At the PET-OMAD-S (machine-learned potential) level, ordered Cd₀.₅Hg₀.₅Se (#122) (remark: without LO-TO splitting) shows a maximum zone-center phonon frequency (no LO-TO splitting) of 187 cm-1.
According to PET-OMAD-S (machine-learned potential), HfTaN₂ (#164) has a bulk elastic modulus of 281 GPa.